r2SCAN meta-GGA predicts that CaYPdAg (space group F-43m) has a plasma frequency of 5.85 eV, a rms Fermi velocity of 6.93 ×10⁵ m/s and a resistivity times mean free path of 10.2 ×10⁻¹⁶ Ω m².
r2SCAN meta-GGA gives TaNi2Rh (space group Amm2) a plasma frequency of 2.00 eV, a rms Fermi velocity of 2.39 ×10⁵ m/s, a resistivity times mean free path of 45.0 ×10⁻¹⁶ Ω m², a lowest plasma frequency of 1.97 eV, a highest plasma frequency of 2.06 eV and a resistivity times mean free path along best axis of 33.6 ×10⁻¹⁶ Ω m².
r2SCAN meta-GGA gives Ag6AuGe (space group Amm2) a plasma frequency of 5.59 eV, a rms Fermi velocity of 8.83 ×10⁵ m/s, a resistivity times mean free path of 14.7 ×10⁻¹⁶ Ω m², a lowest plasma frequency of 4.97 eV, a highest plasma frequency of 6.43 eV and a resistivity times mean free path along best axis of 12.1 ×10⁻¹⁶ Ω m².
r2SCAN meta-GGA predicts that BaCaCu2P2 (space group P-3m1) has a plasma frequency of 1.45 eV, a rms Fermi velocity of 3.11 ×10⁵ m/s, a resistivity times mean free path of 84.6 ×10⁻¹⁶ Ω m², a lowest plasma frequency of 0.65 eV, a highest plasma frequency of 1.71 eV and a resistivity times mean free path along best axis of 62.3 ×10⁻¹⁶ Ω m².